1. Ag5CuSb2 (Pm): DFT-PBEsol avg. NN distance at the Sb site (12 neighbors) 2.957 Å